DFT (r2SCAN) gives an O atom (bonded to 2 In, 1 Ga and 1 Zn; 3.29 Å from the defect) at an O vacancy holding one H (charge +1; as H on metal; the missing O was bonded to 1 In, 1 Ga and 1 Zn; nearest metals Zn at 1.9 Å, In at 2.2 Å, Zn at 2.7 Å, Ga at 2.9 Å and In at 3.2 Å) in amorphous InGaZnO4 of low density (5.24 g/cm³) (remark: such values missed their lab check; a learned potential made the glass) a quadrupole coupling C_Q of ¹⁷O of -2.72 MHz and a field-gradient asymmetry η of 0.59.